WC run on MnB4 (space group Immm), parallel spins finished: D(E) averaged from about 0.4 eV below to about 0.4 eV above EF = 0.176 states/eV per atom, degree of spin polarisation around EF = -5.41 %, largest atomic spin magnetic moment = 0.551 μB